{"compound": "bismuth monobromide (BiBr)", "space_group": "No. 12", "method": "rVV10", "lowest zone-center optical phonon frequency (negative if imaginary) [cm^-1]": 24.06}
{"compound": "rock-salt lead selenide", "method": "DFT-PBEsol", "Poisson's ratio (Voigt–Reuss–Hill average)": 0.268, "polycrystalline P-wave velocity [km s⁻¹]": 3.388, "isotropic aggregate V_S [km s⁻¹]": 1.909, "Debye temperature from elastic constants [K]": 207.4, "experimental value": "Poisson's ratio = 0.27 (polycrystal), longitudinal speed of sound = 3.22 km/s (NaCl type), transverse speed of sound = 1.76 km/s (NaCl type), Debye temperature = 138 K (200 K, calorimetric)"}